DFT results

CoNi3Sn2 intermetallic (No. 164) by DFT-LDA → mean density of states in a window of roughly ±0.2 eV centred on EF 0.684 states/eV per atom
PtZn3 (I4/mmm) by BLYP → mean density of states in a window of roughly ±0.2 eV centred on EF 0.244 states/eV per atom, average electron speed at the Fermi level 9.956 10⁵ m/s
Zr2Ag2Ga3Sn intermetallic (No. 69) by r2SCAN meta-GGA → mean density of states in a window of roughly ±0.2 eV centred on EF 0.353 states/eV per atom
Mg3Pt3Al2 intermetallic (No. 71), lattice fixed to that of Mg3Pt3Zn2 by r2SCAN meta-GGA → mean density of states in a window of roughly ±0.2 eV centred on EF 0.338 states/eV per atom